aqueous [SnF3(OH)3]²⁻, octahedral, singlet by B3LYP-D4/C-PCM with 12 explicit outer waters -> average first-shell Sn–F distance 2.065 angstrom, average Sn–OH bond length 2.039 angstrom, number of H-bonds donated to outer-shell waters 3, H-bond count with outer waters (solute as acceptor) 8
[SnF3(OH)2(H2O)]- in aqueous media, singlet state, octahedral geometry by B3LYP-D4/C-PCM with 12 explicit outer waters -> average first-shell Sn–F distance 2.036 angstrom, average Sn–OH bond length 2.024 angstrom, Sn–water bond distance (avg.) 2.160 angstrom, number of H-bonds donated to outer-shell waters 4, H-bond count with outer waters (solute as acceptor) 8
[SnF2(OH)2(H2O)2](aq), singlet state, octahedral geometry by B3LYP-D4/C-PCM with 12 explicit outer waters -> average first-shell Sn–F distance 2.030 angstrom, average Sn–OH bond length 2.024 angstrom, Sn–water bond distance (avg.) 2.151 angstrom, number of H-bonds donated to outer-shell waters 6, H-bond count with outer waters (solute as acceptor) 5